Crystal  Symmetry  Method  Width of the hyperbolic region [eV]  Mean ε2 over 800–2500 nm (interband only, no Drude term)
BaAl11  I4_1/amd  r²SCAN  0.00  106
SrCu2Zn3  Cmcm  r²SCAN  0.00  53
Ba2Pt4CuGe3  P-4m2  r²SCAN  0.00  28
AuSb2Te  R-3m  r2SCAN+rVV10  0.00  56
Y4Bi2AsTe  P2/m  r2SCAN+rVV10  0.00  3.8
TaNbVMo  Imm2  r²SCAN  0.00  50
La2CuZn5  Cmcm  r²SCAN  0.00  53
AuGa5  C2/m  r²SCAN  0.00  89